Calculated properties

Calculations on the originally adsorbate-free (111) facet of bixbyite In₂O₃ after an uptake of 6.8 HCl per nm² (surface area of 1.78 nm² per cell) with r²SCAN+rVV10 (remark: a rebuilt layer, which a real surface needn't reach; from a provisional projection) yield an avg. ICOHP (In–O back bonds, intact), after modification, surface In bound to 1 added Cl of -3.48 eV. Calculations on the recoil ejection of F from the surface of rearranged form of fluorinated rutile TiO2(110), with terminal F and bridging F (6.419 eV F recoil perpendicular to and away from the surface, outermost site, 1 F–Ti surface bond, cell area 1.15 nm², 0 K, one run) with r²SCAN molecular dynamics yield a peak restoring force on F of 4.15 eV/Å, a F height change z − z_0 at the peak restoring force of 0.45 Å, an exit angle relative to the surface normal as the fluorine breaks free of 9 deg, a lateral kinetic energy of the F atom as it clears the surface of 0.02 eV, a total kinetic energy of the slab atoms at the moment the F comes clear of 0.49 eV and a maximum atomic displacement in the slab as the F atom clears the surface of 0.34 Å. Calculations on interstitial Na at the Te core of the 30° Shockley partial in ZnTe (F-43m) (Burgers vector 1/6⟨112⟩, line along ⟨110⟩, glide plane (111), lowest core structure found, one defect per 17.3 Å of line) with HSE06 on r²SCAN geometries (remark: not checked against measurements; includes the potential of a charged line, which depends on the cell) yield a Fermi level above the bulk VBM at which the defect at the core changes between charge states +3 and +2 of 0.63 eV and a Fermi level above the bulk VBM at which the defect at the core changes between charge states +2 and +1 of 0.74 eV. With DFT-r2SCAN, we obtain for an O atom (bonded to 3 In and 1 Zn; 3.55 Å from the defect) at an O vacancy (charge 0; the missing O was bonded to 3 In and 1 Zn; nearest metals In at 1.7 Å, Zn at 1.8 Å, In at 2.1 Å, In at 2.6 Å and Zn at 3.5 Å) in amorphous In-Ga-Zn oxide (In:Ga:Zn = 2:1:2) (remark: such values missed their lab check; a learned potential made the glass) a C_Q (e²qQ/h) of ¹⁷O of -1.90 MHz and an EFG asymmetry parameter η of 0.72. Calculations on thermal ALD of Ni on an Ni(111) substrate with sequential NiCp2 and (CH₃)₂NNH₂ exposures, NiCp2 first (doses: 10 Pa for 2 s then 100 Pa for 10 s, with 5 s purges) with a mean-field microkinetic model on r²SCAN+rVV10//rev-vdW-DF2 (worse than guessing on published processes) (remark: this model missed its lab check; the model has no sink for the precursor's carbon, so any that stays limits growth; no growth of Ni, with solid C favoured; that may be false, as this functional puts deposition too far uphill) yield a net Ni growth per cycle at 100 °C of 0.046 atoms/nm², a net Ni growth per cycle at 200 °C of 0.00 atoms/nm², a net Ni growth per cycle at 300 °C of 0.00 atoms/nm² and a net Ni growth per cycle at 400 °C of 0.00 atoms/nm². Calculations on the gas-phase addition Mo((CH3)3CN)2Cl2 + NH3 → Mo((CH3)3CNH)((CH3)3CN)(NH2)Cl2 with ωB97X-D3(BJ) yield a d(H–N) of the broken bond in the product of 3.53 Å, a Mayer bond order between the formerly bonded H and N atoms in the product of 0.00, a distance between the newly bonded Mo and N atoms in the product of 1.92 Å, a Mayer bond order of the new Mo-N bond in the product of 1.24, a distance between the newly bonded H and N atoms in the product of 1.02 Å and a Mayer bond order of the new H-N bond in the product of 0.93. With B2GP-PLYP-D3(BJ)//ωB97X-D3(BJ), we obtain for the gas-phase dissociative ionization e⁻ + W(CO)4(NCMe) → W(CO)4 + MeCN⁺ + 2 e⁻ (NCMe: acetonitrile) (remark: not checked against measurements) a thermodynamic energy threshold E_thr at 0 K of 13.73 eV. With DFT-HSE06, we obtain for the Fe_Ge defect in rutile germanium oxide (charge 0, spin 1, about D2h symmetry, nucleus: Fe with 6 O at 1.87 to 1.88 Å, part of the defect and with the most spin) (remark: transition-metal guests' couplings missed their lab check; the orbital term is left out, and may be large) a principal component of the ⁵⁷Fe hyperfine tensor (smallest in absolute value) of 7.81 MHz, a ⁵⁷Fe hyperfine principal value of intermediate magnitude of -27.0 MHz, a principal ⁵⁷Fe hyperfine coupling constant of largest magnitude of -28.0 MHz and a core-electron contribution to the iron-57 contact hyperfine constant of -32.7 MHz. Calculations on an O atom (bonded to 2 Ga and 1 Zn; 2.68 Å from the defect) at an O vacancy (charge 0; the missing O was bonded to 1 In and 2 Ga; nearest metals Ga at 1.6 Å, Ga at 1.6 Å, In at 2.9 Å, Ga at 3.1 Å and Zn at 3.1 Å) in amorphous 1:2:1 indium-gallium-zinc oxide with DFT-r2SCAN (remark: not checked against measurements; a learned potential made the glass; with the core hole its sign may differ) yield an initial-state O 1s core-level binding energy shift relative to the O average in the defect-free film of 0.39 eV and an O 1s binding energy shift in the initial-state approximation, relative to the same atom without the defect of 0.13 eV. With r²SCAN on HSE06 geometries, we obtain for interstitial Co in alpha-Al2O3 (R-3c) (charge +2, spin 3/2, about Ci symmetry, nucleus: Al with 6 O at 1.83 to 2.01 Å, 3.69 Å from the atom with the most spin, mean of 2 alike) (remark: the isotropic part lacks core polarization) an isotropic hyperfine parameter a for ²⁷Al of 1.30 MHz and a ²⁷Al anisotropic hyperfine constant b (A∥ = a + 2b) of 0.47 MHz. Calculations on gaseous Al(OSi(OH)(OSiH3)2)(CH3CH(CH3)O)(CH3) with ωB97X-D3(BJ) yield a magnitude of the dipole moment of 2.54 D. With LAK on r²SCAN geometries, we obtain for an O atom (bonded to 3 In; to 3 In and 1 Ga without the defect; 3.34 Å from the defect) at interstitial H (charge +1; as a hydroxyl; nearest metals Ga at 2.3 Å, In at 2.4 Å, Ga at 2.6 Å, In at 3.0 Å and In at 3.4 Å) in a-InGaO (In:Ga = 2:1) (remark: such values missed their lab check; a learned potential made the glass) a C_Q (e²qQ/h) of ¹⁷O of 3.86 MHz. Calculations on interstitially incorporated Au in amorphous InGaZnO₄ (charge q = +3, E_F − E_VBM = E_g/2, mean of the per-cell minimum-energy sites) with DFT-r2SCAN (remark: not checked against measurements; a learned potential made the glass) yield a heat of solution relative to bulk Au of 1.49 eV and a solution energy relative to a free Au atom of -1.94 eV. Calculations on a Janus MoSSe homobilayer with atomic sequence Se-Mo-S-S-Mo-Se and stacking sequence AbA BcB from bottom to top (under 1 GPa of vertical compressive stress, atomic planes lettered upward, capitals mark anions) with optB86b-vdW (remark: not checked against measurements; sensitive to the choice of valence shells) yield a perpendicular distance between facing atomic planes of neighbouring layers of 2.881 Å. Calculations on Mg-doped polar orthorhombic HfO₂ (Pca2₁) with Mg on 3.12% of cation sites and charge-compensating vacancies on 1.56% of O sites ((001) thin film, in-plane biaxial strain +2%, one Hf₃₁MgO₆₃ quasirandom supercell, homogeneous ferroelectric switching along the polar/spacer layer-exchange path) with DFT-r2SCAN (remark: not checked against measurements) yield a polarization switching barrier of 13.0 meV per formula unit, a relative energy of the reversed state (initial state = 0, dopants not redistributed) of 10.8 meV per formula unit and a spontaneous polarization P_s (half the switched charge along c) of 40.8 μC/cm². With LAK on r²SCAN geometries, we obtain for an O atom (neighbours Ga at 1.92 Å (which has 3 O), In at 2.13 Å (6 O); H at 0.982 Å; 0.98 Å from the defect) at an O vacancy with one H 3.1 Å away (charge 0; as a hydroxyl; the missing O was bonded to 1 In and 2 Ga; the metals nearest to the vacant site are Ga at 1.5 Å, Ga at 1.5 Å, Ga at 3.0 Å, In at 3.0 Å and In at 3.4 Å) in a-InGaO (In:Ga = 1:5) (remark: a learned potential made the glass; this form is never the stable one in HSE06) a s-orbital spin population in the atom's PAW sphere of 0.006 electrons and a p-projected spin density integrated over the atomic PAW sphere of 0.069 electrons.